Calculated properties

ordered PbS0.5Se0.5 (space group C2/m), -3% biaxial strain in (001), no Poisson relaxation; PET-OMAD-S (machine-learned potential); E_strain 21.04 meV atom⁻¹; mean in-plane normal stress in the tension-positive convention -4.489 GPa
Ag2CuC3N3S3 (space group Cm), (001) plane strained biaxially by +2.4%; r2SCAN; E_strain 3.075 meV atom⁻¹; mean in-plane normal stress in the tension-positive convention 0.976 GPa
bronze-phase TiO2, -0.5% axial strain in the [010] direction; GFN1-xTB (tight binding); E_strain 0.147 meV atom⁻¹; σ (uniaxial, tension positive) -0.905 GPa
LaInTe2 (space group R3m), +2% uniaxial strain along [11-20], other dimensions held; LDA; E_strain 1.855 meV atom⁻¹; σ (uniaxial, tension positive) 0.892 GPa
Sr2CdSb2 (space group Cmc21), +1% uniaxial strain along [001]; AM05; E_strain 0.172 meV atom⁻¹; σ (uniaxial, tension positive) 0.229 GPa
TiSi4TaC6 (space group P3m1), +2.4% biaxial strain in (10-10), no Poisson relaxation; N12; E_strain 19.52 meV atom⁻¹; mean in-plane normal stress in the tension-positive convention 11.42 GPa
Cd2KCsSPo2 (space group Cm), (001) plane strained biaxially by +2.4%; r2SCAN; E_strain 4.036 meV atom⁻¹; mean in-plane normal stress in the tension-positive convention 0.699 GPa
ZnN6 (space group P21/c), -1% biaxial strain in the (001) plane; rVV10; E_strain 0.399 meV atom⁻¹; mean in-plane normal stress in the tension-positive convention -0.472 GPa